First-principles data

[transition-state theory on ωB97M-V//r2SCAN+rVV10] hydroxyl-terminated α-Al2O3(0001), 15.3 bridging OH per nm², reaction O-H* + CoCp(CO)2 → O-Co(CO)2* + CpH (first ligand exchange), 1.37 nm² cell (remark: r2SCAN+rVV10 missed its lab check on barriers): log10 of the surface reaction rate constant in s⁻¹, starting from the adsorbed state, at 100 °C = -25.9, log10 of the surface reaction rate constant in s⁻¹, starting from the adsorbed state, at 200 °C = -17.7, log10 of the surface reaction rate constant in s⁻¹, starting from the adsorbed state, at 300 °C = -12.4, log10 of the surface reaction rate constant in s⁻¹, starting from the adsorbed state, at 400 °C = -8.7
[transition-state theory on HSE06-D3(BJ)//r2SCAN+rVV10 with a ωB97M-V cluster correction] otherwise H-passivated Ge(001)-2×1 surface, reaction CH3* + H* → CH4(g) (recombinative desorption) at neighbouring atoms of two dimers in one row (Ge-CH3 and Ge-H), 2.56 nm² cell (remark: r2SCAN+rVV10 missed its lab check on barriers): base-10 logarithm of the barrier-crossing rate constant in s⁻¹ at 300 °C = -12.0, base-10 logarithm of the barrier-crossing rate constant in s⁻¹ at 400 °C = -8.2, base-10 logarithm of the barrier-crossing rate constant in s⁻¹ at 500 °C = -5.5
[transition-state theory on HSE06-D3(BJ)//r2SCAN+rVV10] (110) diamond surface with H coverage, reaction H* + H* → H2(g) (recombinative desorption) at two bonded surface atoms (C-H and C-H), 1.07 nm² cell (remark: r2SCAN+rVV10 missed its lab check on barriers; a spin crossing wasn't calculated; its electronic state is in doubt; the saddle may be that of another motion): base-10 logarithm of the barrier-crossing rate constant in s⁻¹ at 700 °C = -5.4, base-10 logarithm of the barrier-crossing rate constant in s⁻¹ at 900 °C = -1.8, base-10 logarithm of the barrier-crossing rate constant in s⁻¹ at 1100 °C = 0.8
[transition-state theory on RPBE//r2SCAN+rVV10] α-cristobalite SiO2(101) surface with 4.9 NH2 groups per nm², etch step (*O)3SiF + HF(g) + H2O(g) → (*O)2SiF2 + *OH + H2O(g) (HF breaking the Si-O back bond, with H2O as the proton's relay), 1.63 nm² cell (remark: r2SCAN+rVV10 missed its lab check on barriers; a proton is already shared or passed in the adsorbed state; other bonds change too; the surface is metastable, as it has a lower form): log10 k (k in s⁻¹, reaction from the adsorbed state, 25 °C) = -13.6, log10 k (k in s⁻¹, reaction from the adsorbed state, 250 °C) = -2.4, log10 k (k in s⁻¹, reaction from the adsorbed state, 600 °C) = 3.5
[transition-state theory on ωB97M-V//r2SCAN+rVV10] GaN(10-10) surface without adsorbates, reaction NH3(g) → NH2* + H* (dissociative adsorption; NH2 goes to the B atom and H to the N atom) at two bonded surface atoms (bare B and bare N), 1.32 nm² cell (remark: r2SCAN+rVV10 missed its lab check on barriers; a higher saddle may lie on the way; the adsorbed state is at another site): log10 of the surface reaction rate constant in s⁻¹, starting from the adsorbed state, at 700 °C = 3.8, log10 of the surface reaction rate constant in s⁻¹, starting from the adsorbed state, at 900 °C = 5.4, log10 of the surface reaction rate constant in s⁻¹, starting from the adsorbed state, at 1100 °C = 6.6
[transition-state theory on r2SCAN+rVV10] RuAl(110) with 1.0 Cl per nm² on its terrace, etch step *RuCl + *Cl → RuCl2(g) (the Ru is an adatom, and takes Cl from the terrace), 1.00 nm² cell (remark: not checked against measurements; a higher saddle may lie on the way; a lower path may exist; r2SCAN+rVV10's magnetism here may be an artefact; the products lie above the transition state): log10 of the first-order rate constant k (s⁻¹) for crossing the barrier at 25 °C = -0.8, log10 of the first-order rate constant k (s⁻¹) for crossing the barrier at 250 °C = 4.8, log10 of the first-order rate constant k (s⁻¹) for crossing the barrier at 600 °C = 7.8
[transition-state theory on HSE06-D3(BJ)//r2SCAN+rVV10] otherwise clean AlAs(110), reaction Cl* + H* → HCl(g) (recombinative desorption) at two bonded surface atoms (Al-Cl and As-H), 1.36 nm² cell (remark: r2SCAN+rVV10 missed its lab check on barriers; the products lie above the transition state): common logarithm of the barrier-crossing rate coefficient in s⁻¹ at 400 °C = 2.0, common logarithm of the barrier-crossing rate coefficient in s⁻¹ at 550 °C = 4.1, common logarithm of the barrier-crossing rate coefficient in s⁻¹ at 700 °C = 5.5
[transition-state theory on RPBE//r2SCAN+rVV10] InSb(110) surface without adsorbates, reaction GaCl3(g) → GaCl2* + Cl* (dissociative adsorption; GaCl2 goes to the Sb atom and Cl to the In atom) at two bonded surface atoms (bare In and bare Sb), 1.80 nm² cell (remark: r2SCAN+rVV10 missed its lab check on barriers): log10 of the surface reaction rate constant in s⁻¹, starting from the adsorbed state, at 300 °C = 7.0, log10 of the surface reaction rate constant in s⁻¹, starting from the adsorbed state, at 400 °C = 7.9, log10 of the surface reaction rate constant in s⁻¹, starting from the adsorbed state, at 500 °C = 8.5
[transition-state theory on r2SCAN+rVV10] β-Si3N4(0001) with 6.0 NH2 and 6.0 NH per nm², reaction N-H* + N-Mg(C5H5)* → (N)2Mg* + CpH (later ligand exchange; following N-H* + MgCp2 → N-Mg(C5H5)* + CpH; the grafted Mg is bonded to one N and two NH2 of the surface), 1.50 nm² cell (remark: this method missed its lab check on barriers; the products lie above the transition state): common logarithm of the barrier-crossing rate coefficient in s⁻¹ at 100 °C = -6.3, common logarithm of the barrier-crossing rate coefficient in s⁻¹ at 200 °C = -2.2, common logarithm of the barrier-crossing rate coefficient in s⁻¹ at 300 °C = 0.4, common logarithm of the barrier-crossing rate coefficient in s⁻¹ at 400 °C = 2.3
[transition-state theory on r2SCAN+rVV10] clean (111) surface of Rh, reaction ZnEt* → Zn* + Et* (further dissociation; following ZnEt2 → ZnEt* + Et*; the grafted Zn is bonded to three Rh of the surface), 0.99 nm² cell (remark: not checked against measurements; r2SCAN+rVV10's magnetism here may be an artefact): base-10 logarithm of the barrier-crossing rate constant in s⁻¹ at 100 °C = 7.2, base-10 logarithm of the barrier-crossing rate constant in s⁻¹ at 200 °C = 8.1, base-10 logarithm of the barrier-crossing rate constant in s⁻¹ at 300 °C = 8.6, base-10 logarithm of the barrier-crossing rate constant in s⁻¹ at 400 °C = 9.1
[transition-state theory on HSE06-D3(BJ)//r2SCAN+rVV10] hydroxylated monoclinic HfO2(-111), with 2.3 terminal OH and 2.3 bridging OH per nm², reaction O-H* + Mn(iPr-amd)2 → O-Mn(iPr-amd)* + HiPr-amd (first ligand exchange; iPr-amd = N,N'-diisopropylacetamidinato), 1.31 nm² cell (remark: r2SCAN+rVV10 missed its lab check on barriers; a barrierless path may exist; crowded by its periodic images; the products lie above the transition state): log10 of the surface reaction rate constant in s⁻¹, starting from the adsorbed state, at 100 °C = 8.8, log10 of the surface reaction rate constant in s⁻¹, starting from the adsorbed state, at 200 °C = 9.7, log10 of the surface reaction rate constant in s⁻¹, starting from the adsorbed state, at 300 °C = 10.2, log10 of the surface reaction rate constant in s⁻¹, starting from the adsorbed state, at 400 °C = 10.6
[transition-state theory on r2SCAN+rVV10] GaF3(01-12) (5-fold-coordinated site), ligand transfer F* + Al(C2H5)3 → C2H5* + AlF(C2H5)2, which hands C2H5 to a top Ga atom (originally bonded to 5 F), 2.01 nm² cell (remark: this method missed its lab check on barriers; a lower path may exist; the products lie above the transition state): log10 of the surface reaction rate constant in s⁻¹ at 150 °C, from the adsorbed state = 8.1, log10 of the surface reaction rate constant in s⁻¹ at 250 °C, from the adsorbed state = 9.0, log10 of the surface reaction rate constant in s⁻¹ at 350 °C, from the adsorbed state = 9.6
[transition-state theory on rev-vdW-DF2//r2SCAN+rVV10] amorphous Si2N2O with 1.7 NH2, 3.4 OH and 3.4 NH per nm², etch step (*N)(*O)2Si(OH) + H2O(g) + H2O(g) → (*O)2Si(OH)2 + *NH + H2O(g) (H2O breaking the Si-N back bond, with a second H2O as the proton's relay), at the Si that starts bonded to O at 1.62, O at 1.63, O at 1.63 and N at 1.71 Å, whose 1.71 Å bond breaks, 1.18 nm² cell (remark: r2SCAN+rVV10 missed its lab check on barriers; a higher saddle may lie on the way; a lower path may exist; its edge-sharing tetrahedra may be unusually reactive; one patch of a glass that a learned potential made; one site of one small amorphous model; the surface is metastable, as it has a lower form): log10 k (k in s⁻¹, reaction from the adsorbed state, 25 °C) = -17.3, log10 k (k in s⁻¹, reaction from the adsorbed state, 250 °C) = -5.1, log10 k (k in s⁻¹, reaction from the adsorbed state, 600 °C) = 1.3
[transition-state theory on r2SCAN+rVV10] clean In-adatom InN(000-1)-(2×2) surface, reaction N2H4(g) → N2H3* + H* (dissociative adsorption; N2H3 goes to the In adatom and H to the N rest atom) at an adatom and the nearest rest atom (bare In and bare N), 1.30 nm² cell (remark: this method missed its lab check on barriers): log10 of the surface reaction rate constant in s⁻¹, starting from the adsorbed state, at 400 °C = 11.6, log10 of the surface reaction rate constant in s⁻¹, starting from the adsorbed state, at 550 °C = 11.8, log10 of the surface reaction rate constant in s⁻¹, starting from the adsorbed state, at 700 °C = 12.0
[transition-state theory on r2SCAN+rVV10] (10-10) LaCl3, ligand transfer Cl* + Sn(acac)2 → acac* + SnCl(acac), which hands acac to a top La atom (originally bonded to 8 Cl), 1.96 nm² cell (remark: this method missed its lab check on barriers; the products lie above the transition state): log10 k (k in s⁻¹) at 150 °C, starting from an intermediate = 9.0, log10 k (k in s⁻¹) at 250 °C, starting from an intermediate = 9.6, log10 k (k in s⁻¹) at 350 °C, starting from an intermediate = 10.1
[transition-state theory on r2SCAN+rVV10] otherwise H-passivated Si(001)-2×1 surface, reaction GeH3SiH3(g) → GeH2SiH3* + H* (dissociative adsorption) at neighbouring atoms of two dimers in one row (bare Si and bare Si), 2.36 nm² cell (remark: this method missed its lab check on barriers): log10 of the surface reaction rate constant in s⁻¹, starting from the adsorbed state, at 800 °C = 12.2, log10 of the surface reaction rate constant in s⁻¹, starting from the adsorbed state, at 1000 °C = 12.2
[transition-state theory on r2SCAN+rVV10] clean (111) surface of Au, reaction N2H4 → NHNH2* + H* (dissociative adsorption), 1.16 nm² cell (remark: this method missed its lab check on barriers): log10 of the surface reaction rate constant in s⁻¹, starting from the adsorbed state, at 400 °C = 2.4
[transition-state theory on ωB97M-V//r2SCAN+rVV10] AlSb(110) surface without adsorbates, reaction PH2C(CH3)3(g) → PHC(CH3)3* + H* (dissociative adsorption; PHC(CH3)3 goes to the Al atom and H to the Sb atom) at two bonded surface atoms (bare Al and bare Sb), 1.61 nm² cell (remark: r2SCAN+rVV10 missed its lab check on barriers): log10 of the surface reaction rate constant in s⁻¹, starting from the adsorbed state, at 400 °C = 0.3, log10 of the surface reaction rate constant in s⁻¹, starting from the adsorbed state, at 550 °C = 2.7, log10 of the surface reaction rate constant in s⁻¹, starting from the adsorbed state, at 700 °C = 4.3
[transition-state theory on HSE06-D3(BJ)//r2SCAN+rVV10] hydroxylated wurtzite ZnO(10-10), with 3.0 terminal OH, 3.0 bridging OH and 3.0 H2O per nm², etch step *Zn + *OH + HF(g) + H2O(g) → *Zn-F + H2O(g) + H2O(g) (HF turning OH into H2O, with H2O as the proton's relay), 1.34 nm² cell (remark: not checked against measurements; the products lie above the transition state): log10 k (k in s⁻¹, reaction from the adsorbed state, 25 °C) = 8.4, log10 k (k in s⁻¹, reaction from the adsorbed state, 250 °C) = 10.4, log10 k (k in s⁻¹, reaction from the adsorbed state, 600 °C) = 11.6
[transition-state theory on RPBE//r2SCAN+rVV10] otherwise clean Si0.5Ge0.5(001)-2×1, strained to the lattice of Si (−2.0%), reaction OH* → O* + H* (decomposition of an adsorbed fragment; the group's H moves to a surface Si atom that is two bonds from its site, and its O atom bonds to a surface Ge atom that is bonded to its site) at the two atoms of one dimer (Si-OH and Si-H), 2.36 nm² cell (remark: r2SCAN+rVV10 missed its lab check on barriers; one random arrangement of the alloy): base-10 logarithm of the barrier-crossing rate constant in s⁻¹ at 400 °C = 2.8, base-10 logarithm of the barrier-crossing rate constant in s⁻¹ at 600 °C = 5.1, base-10 logarithm of the barrier-crossing rate constant in s⁻¹ at 800 °C = 6.5, base-10 logarithm of the barrier-crossing rate constant in s⁻¹ at 1000 °C = 7.5
[transition-state theory on rev-vdW-DF2//r2SCAN+rVV10] hydroxylated bixbyite In2O3(111), with 3.4 bridging OH per nm², reaction O-H* + MgCp2 → O-Mg(C5H5)* + CpH (first ligand exchange), 1.78 nm² cell (remark: r2SCAN+rVV10 missed its lab check on barriers; a higher saddle may lie on the way; a lower path may exist): log10 of the surface reaction rate constant in s⁻¹, starting from the adsorbed state, at 100 °C = -1.5, log10 of the surface reaction rate constant in s⁻¹, starting from the adsorbed state, at 200 °C = 1.5, log10 of the surface reaction rate constant in s⁻¹, starting from the adsorbed state, at 300 °C = 3.4, log10 of the surface reaction rate constant in s⁻¹, starting from the adsorbed state, at 400 °C = 4.8
[transition-state theory on RPBE//r2SCAN+rVV10] GaN(0001) with 3 F per 4 outermost Ga atoms, ligand transfer F* + AlCl(CH3)2 → CH3* + AlFCl(CH3), which hands CH3 to a top Ga atom (originally bonded to 3 N and 3 F), 1.40 nm² cell (remark: r2SCAN+rVV10 missed its lab check on barriers; a barrierless path may exist; a bond has opened before the start, over an unknown barrier; other bonds change too; the polar slab has an unscreened field; the products lie above the transition state): log10 of the surface reaction rate constant in s⁻¹ at 150 °C, from the adsorbed state = 9.2, log10 of the surface reaction rate constant in s⁻¹ at 250 °C, from the adsorbed state = 9.8, log10 of the surface reaction rate constant in s⁻¹ at 350 °C, from the adsorbed state = 10.3
[transition-state theory on rev-vdW-DF2//r2SCAN+rVV10] amorphous InGaZnO4 with 6.9 OH/nm², reaction O-SnBr3* + H2O → O-SnBr2(OH)* + HBr (co-reactant's ligand exchange; following O-H* + SnBr4 → O-SnBr3* + HBr; the grafted Sn is bonded to three O of the surface), 1.16 nm² cell (remark: r2SCAN+rVV10 missed its lab check on barriers; a lower path may exist; one patch of a glass that a learned potential made; other bonds change too; the barrier may be largely the molecule's release from another site; the products lie above the transition state; the saddle may be that of another motion): log10 of the surface reaction rate constant in s⁻¹, starting from the adsorbed state, at 400 °C = 3.7
[transition-state theory on rev-vdW-DF2//r2SCAN+rVV10] clean InP(110), reaction PH2C(CH3)3(g) → PHC(CH3)3* + H* (dissociative adsorption; PHC(CH3)3 goes to the In atom and H to the P atom) at two top atoms that face each other across a trough (bare In and bare P), 1.47 nm² cell (remark: r2SCAN+rVV10 missed its lab check on barriers): base-10 logarithm of the forward reaction rate constant (s⁻¹) from the adsorbed complex at 400 °C = 8.8, base-10 logarithm of the forward reaction rate constant (s⁻¹) from the adsorbed complex at 550 °C = 9.5, base-10 logarithm of the forward reaction rate constant (s⁻¹) from the adsorbed complex at 700 °C = 10.0
[transition-state theory on ωB97M-V//r2SCAN+rVV10] clean monoclinic ZrO2(-111) surface, etch step *OH + *OH → *O + H2O(g) (H2O forming from OH and a neighbouring OH; once the site has reacted with 2 HF), 1.33 nm² cell (remark: not checked against measurements; the initial surface may have a lower form; the products lie above the transition state): log10 of the first-order rate constant k (s⁻¹) for crossing the barrier at 25 °C = -13.7, log10 of the first-order rate constant k (s⁻¹) for crossing the barrier at 250 °C = -2.1, log10 of the first-order rate constant k (s⁻¹) for crossing the barrier at 600 °C = 4.1
[transition-state theory on HSE06-D3(BJ)//r2SCAN+rVV10] hydroxylated rutile SnO2(110) with 4.7 terminal OH and 4.7 μ-OH per nm², reaction O-H* + O-ZnEt* → (O)2Zn* + C2H6 (later ligand exchange; following O-H* + ZnEt2 → O-ZnEt* + C2H6; the grafted Zn is bonded to one O and one OH of the surface), 1.29 nm² cell (remark: r2SCAN+rVV10 missed its lab check on barriers; sensitive to the slab's thickness): base-10 logarithm of the barrier-crossing rate constant in s⁻¹ at 100 °C = 2.8, base-10 logarithm of the barrier-crossing rate constant in s⁻¹ at 200 °C = 4.8, base-10 logarithm of the barrier-crossing rate constant in s⁻¹ at 300 °C = 6.1, base-10 logarithm of the barrier-crossing rate constant in s⁻¹ at 400 °C = 7.0
[transition-state theory on RPBE//r2SCAN+rVV10] (0001) LaF3, ligand transfer F* + BF2Cl → Cl* + BF3, which hands Cl to a top La atom (originally bonded to 9 F), 1.33 nm² cell (remark: r2SCAN+rVV10 missed its lab check on barriers; a higher saddle may lie on the way; a lower path may exist): log10 of the surface reaction rate constant in s⁻¹ at 150 °C, from the adsorbed state = 11.6, log10 of the surface reaction rate constant in s⁻¹ at 250 °C, from the adsorbed state = 11.9, log10 of the surface reaction rate constant in s⁻¹ at 350 °C, from the adsorbed state = 12.2
[transition-state theory on ωB97M-V//r2SCAN+rVV10] hydroxylated β-Ga2O3(010) with 5.8 terminal and 5.8 bridging OH/nm², reaction O-H* + GaBr3 → O-GaBr2* + HBr (first ligand exchange), 1.37 nm² cell (remark: r2SCAN+rVV10 missed its lab check on barriers; a lower path may exist; the products lie above the transition state; the saddle may be that of another motion; this method's largest rise lies between other states): log10 k (s⁻¹) for barrier crossing starting from an intermediate, 100 °C = 4.6, log10 k (s⁻¹) for barrier crossing starting from an intermediate, 200 °C = 6.6, log10 k (s⁻¹) for barrier crossing starting from an intermediate, 300 °C = 7.9, log10 k (s⁻¹) for barrier crossing starting from an intermediate, 400 °C = 8.8
[transition-state theory on HSE06-D3(BJ)//r2SCAN+rVV10] bare (110)-oriented InAs substrate, etch step Br2(g) → Br (on 1 As) + Br (on 1 In) (Br2 breaking its Br-Br bond), 1.57 nm² cell (remark: not checked against measurements; a barrierless path may exist; the saddle may be that of another motion): log10 k (k in s⁻¹, reaction from the adsorbed state, 25 °C) = 10.8, log10 k (k in s⁻¹, reaction from the adsorbed state, 250 °C) = 11.5, log10 k (k in s⁻¹, reaction from the adsorbed state, 600 °C) = 11.8
[transition-state theory on RPBE//r2SCAN+rVV10] hydroxylated anatase TiO2(001) (4.7 terminal OH nm⁻²), reaction O-H* + O-TiBr3* → (O)2TiBr2* + HBr (later ligand exchange; following O-H* + TiBr4 → O-TiBr3* + HBr; the grafted Ti is bonded to one O and one OH of the surface), 1.28 nm² cell (remark: r2SCAN+rVV10 missed its lab check on barriers): base-10 logarithm of the barrier-crossing rate constant in s⁻¹ at 100 °C = 9.3, base-10 logarithm of the barrier-crossing rate constant in s⁻¹ at 200 °C = 10.0, base-10 logarithm of the barrier-crossing rate constant in s⁻¹ at 300 °C = 10.4, base-10 logarithm of the barrier-crossing rate constant in s⁻¹ at 400 °C = 10.7
[transition-state theory on rev-vdW-DF2//r2SCAN+rVV10] TiN(111) capped by a complete NH layer occupying the next N layer's sites, reaction N-H* + MgCp2 → N-Mg(C5H5)* + CpH (first ligand exchange), 0.93 nm² cell (remark: r2SCAN+rVV10 missed its lab check on barriers): log10 k (s⁻¹) for barrier crossing starting from an intermediate, 100 °C = 5.8, log10 k (s⁻¹) for barrier crossing starting from an intermediate, 200 °C = 7.2, log10 k (s⁻¹) for barrier crossing starting from an intermediate, 300 °C = 8.2, log10 k (s⁻¹) for barrier crossing starting from an intermediate, 400 °C = 8.8
[transition-state theory on rev-vdW-DF2//r2SCAN+rVV10] otherwise clean GaSb(110) surface, reaction CH3* + H* → CH4(g) (recombinative desorption) at two top atoms that face each other across a trough (Ga-CH3 and Sb-H), 1.58 nm² cell (remark: r2SCAN+rVV10 missed its lab check on barriers): base-10 logarithm of the barrier-crossing rate constant in s⁻¹ at 400 °C = 5.2, base-10 logarithm of the barrier-crossing rate constant in s⁻¹ at 550 °C = 6.5, base-10 logarithm of the barrier-crossing rate constant in s⁻¹ at 700 °C = 7.4